PBEsol run on TaSiC2 (P63mc) (remark: doubtful: it includes the strain energy of another functional's geometry) finished: formation energy = 0.12 eV/atom